At the HSE06 level, SrAu5 (P6/mmm) (lattice parameters set to SrPt5 values) shows a density of states within about 0.2 eV of the Fermi level of 0.306 states/eV per atom.

According to PBEsol, AlBNP (Pmc2_1) has a theoretical band gap of 0.66 eV.

At the PET-OMat-S (machine-learned potential) level, strontium disilicide (P6_3/mmc) shows a lowest optical phonon at the zone centre (negative if imaginary) of 90.15 cm⁻¹.

At the PBEsol level, CoB (P63/mmc) shows a lowest optical phonon at the zone centre (negative if imaginary) of 280.7 cm⁻¹.

At the r2SCAN level, Fe4PdPt3 (I4/mmm) shows a lowest optical phonon at the zone centre (negative if imaginary) of 73.16 cm⁻¹.

At the HSE06 level, TiAl2 (P63/mmc) (on the lattice of ScAl2) shows a theoretical band gap of 0.00 eV.

At the GAM level, BiSbS2Te (Cm) (remark: doubtful: it includes the strain energy of another functional's geometry) shows an energy of formation of -0.13 eV/atom.

At the r2SCAN level, Ru3Zn (P4/mmm) (lattice parameters set to Co3Zn values) shows a density of states within about 0.2 eV of the Fermi level of 0.832 states/eV per atom and a mean Fermi velocity of 5.058 10⁵ m/s.